DFT results

θ-tantalum(III) nitride, Pd dopant on a Ta site (Pd_{Ta}), 12.5% Pd; BEEF-vdW; density of states within about 0.4 eV of the Fermi energy: 0.284 states/eV per atom
HfZr2PtAu2Al3 in Amm2, Cu dopant on an Au site (Cu_{Au}), 1 in 8; r²SCAN; density of states within about 0.4 eV of the Fermi energy: 0.375 states/eV per atom
NiAs-type SnCu, In dopant on a Sn site (In_{Sn}), 25% In; BEEF-vdW; density of states within about 0.4 eV of the Fermi energy: 0.345 states/eV per atom
TiAl7 in Fm-3m, neutral Al-on-Ti antisite (Al_{Ti}), 32-atom cell; TASK; density of states within about 0.4 eV of the Fermi energy: 0.480 states/eV per atom